Simulation summary

When the reaction SiH2I2* → SiH2I* + I* on Si-terminated MnP-type RhSi(011) (axes b < a < c) precovered with 4.4 CH2CHCH2 per nm² (simulation cell of 1.58 nm² in the surface plane) is calculated with harmonic transition-state theory on RPBE//rev-vdW-DF2 (remark: the layer rearranges into a higher form than its reference, and a lower one may exist; a lower path may have been missed; the saddle is mainly another motion than the bond's breaking; the reactant is unbound in this method, so this means little), the log10 of the forward rate constant in s⁻¹ (200 °C) is -24.9, the log10 of the forward rate constant in s⁻¹ (300 °C) is -18.4 and the log10 of the forward rate constant in s⁻¹ (400 °C) is -13.8. We ran harmonic transition-state theory on RPBE//rev-vdW-DF2 on the reaction Ir(C2H4)2(Cp)* → Ir(C2H4)(Cp)* + C2H4* on Ir(211) precovered with 1.6 (Cp) per nm² (simulation cell of 1.82 nm² in the surface plane) (remark: an adsorbate's ring lies on the surface, and has nearly left its metal; may be too fast, as any rise to the separated fragments isn't counted; the reactant is unbound in this method, so this means little) and found that its log10 of the forward rate constant in s⁻¹ (200 °C) is 7.8, its log10 of the forward rate constant in s⁻¹ (300 °C) is 8.8 and its log10 of the forward rate constant in s⁻¹ (400 °C) is 9.5. When H loss from SiH<sub>4</sub>* to give SiH<sub>3</sub>* and H* on the Si-terminated (112) facet of tetragonal-phase WSi<sub>2</sub> already carrying 18.5 W adatoms per nm² (simulation cell of 1.24 nm² in the surface plane) is calculated with harmonic transition-state theory on optB88-vdW//rev-vdW-DF2 (remark: the same calculation in rev-vdW-DF2 missed its lab check on clean surfaces' barriers; an adsorbed state may be short-lived; it may split as it lands; the surface itself rearranges; the layer rearranges into a higher form than its reference, and a lower one may exist; the layer is metastable; only an estimate, as no saddle converged), the log10 of the forward rate constant in s⁻¹ (200 °C) is 8.8, the log10 of the forward rate constant in s⁻¹ (300 °C) is 9.5 and the log10 of the forward rate constant in s⁻¹ (400 °C) is 10.0. When the reaction Ni(CH2CHCH2)(Cp)* → Ni(CH2CHCH)(Cp)* + H* on Al-terminated Ni2Al3(10-11) is calculated with harmonic transition-state theory on RPBE//rev-vdW-DF2 (remark: the barrier may be too low, as DFT didn't follow the whole path), the log10 of the forward rate constant in s⁻¹ (200 °C) is 7.2, the log10 of the forward rate constant in s⁻¹ (300 °C) is 8.3, the log10 of the forward rate constant in s⁻¹ (400 °C) is 9.0, the log10 of the backward rate constant in s⁻¹ (300 °C, per site at unit coverages) is -8.5 and the log10 of the reaction probability per collision from the gas (300 °C) is -6.0. We ran harmonic transition-state theory on optB88-vdW//rev-vdW-DF2 on the reaction Al(C2H5)2(Cp)* → Al(C2H5)2* + (Cp)* on Al-terminated RuAl(100) (remark: the same calculation in rev-vdW-DF2 missed its lab check on barriers; an adsorbate's ring lies on the surface, and has nearly left its metal) and found that its log10 of the forward rate constant in s⁻¹ (200 °C) is 8.3, its log10 of the forward rate constant in s⁻¹ (300 °C) is 9.2 and its log10 of the forward rate constant in s⁻¹ (400 °C) is 9.9. When the reaction Ru(Me-amd)2(CO)2* → Ru(Me-amd)(CO)2* + Me-amd* on Ru(10-15) precovered with 5.9 CO per nm² (1.69 nm² cell, Me-amd: N,N'-dimethylacetamidinate) is calculated with harmonic transition-state theory on optB88-vdW//rev-vdW-DF2 (remark: the same calculation in rev-vdW-DF2 missed its lab check on clean surfaces' barriers; may be too fast, as any rise to the separated fragments isn't counted), the log10 of the forward rate constant in s⁻¹ (200 °C) is 11.2, the log10 of the forward rate constant in s⁻¹ (300 °C) is 11.5 and the log10 of the forward rate constant in s⁻¹ (400 °C) is 11.8. When Al(CH<sub>3</sub>)<sub>2</sub>Cl* → Al(CH<sub>3</sub>)Cl* + CH<sub>3</sub>* on hfac-precovered (2.2 nm⁻²) Al-terminated θ-CuAl<sub>2</sub>(001) (1.83 nm² cell, hfac: hexafluoroacetylacetonate) is calculated with harmonic transition-state theory on RPBE//rev-vdW-DF2 (remark: the layer rearranges into a lower form than its reference; the layer has a lower arrangement that the search missed; counts from the reactant's rearranged layer; the top may be too high, as its layer is in a higher form than the reactant's; the search may have missed a lower arrangement of the layer; may be too fast, as any rise to the separated fragments isn't counted; the reactant is unbound in this method, so this means little), the log10 of the forward rate constant in s⁻¹ (200 °C) is 3.0, the log10 of the forward rate constant in s⁻¹ (300 °C) is 4.6 and the log10 of the forward rate constant in s⁻¹ (400 °C) is 5.7. When CH3N(C)CH2CNC* dissociation to CH3N(C)CHCNC* + H* at the (0001) surface of cobalt is calculated with harmonic transition-state theory on rev-vdW-DF2 (remark: this method missed its lab check on barriers), the log10 of the forward rate constant in s⁻¹ (200 °C) is 5.6, the log10 of the forward rate constant in s⁻¹ (300 °C) is 6.8, the log10 of the forward rate constant in s⁻¹ (400 °C) is 7.6 and the log10 of the backward rate constant in s⁻¹ (300 °C, per site at unit coverages) is 3.9.